First-principles data

Formula, Space group, System, Method, Remark, Result
tetragonal LuCu2Si2, I4/mmm, -, SevenNet-l3i5 (machine-learned potential), -, E_form -0.55 eV atom⁻¹
tetragonal NbIn, I4/mmm, "lead on the indium site (Pb_In), 1 in 12", r²SCAN, "doubtful: the cells may differ in a second way, such as a distortion that only some of them made, so their differences needn't come from the stated change", DOS near E_F (about ±0.4 eV) 0.553 states/eV per atom
TiV8Mo3, P3m1, "Ta substituting for V (site 1 of 4), 1 in 24", GGA-PBEsol, -, DOS near E_F (about ±0.4 eV) 0.826 states/eV per atom
Cu3Au-type TiIr3(311), -, 3.5 Å film, r²SCAN, -, mean distance to the closest neighbouring atom 2.539 angstrom; slab thickness between the outermost nuclei 2.087 angstrom; min. internuclear distance 2.469 angstrom
hexagonal CsScS2, P63/mmc, "lutetium on the scandium site (Lu_Sc), 1 in 8", r²SCAN-L, -, theoretical widest gap in the density of states around E_F 1.944 eV; theoretical electronic gap between occupied and empty levels 1.944 eV
monoclinic Pb4AsSbBr2, P2/m, "sulfur on the bromine site (S_Br) (site 2 of 2), 1 in 8", GGA-PBEsol, -, theoretical electronic gap between occupied and empty levels 0.000 eV
cubic Ni7Sn, Fm-3m, "neutral nickel antisite on the tin site (Ni_Sn), 32-atom cell", r²SCAN+rVV10, -, DOS near E_F (about ±0.4 eV) 1.024 states/eV per atom; DOS spin polarization near E_F -66.48 %; total magnetic moment per cell 18.18 μ_B; highest spin magnetic moment among all atomic sites 0.939 μ_B
hexagonal Zr3Mn3Ge2Si(10-10), P-62m, 17.0 Å film, GGA-PBEsol, -, surface energy 2.32 J m⁻²